| Formula | Symmetry | Theory | ΔEf [eV/atom] |
|---|---|---|---|
| Ir2Sb | Fm-3m | r2SCAN | 0.11 |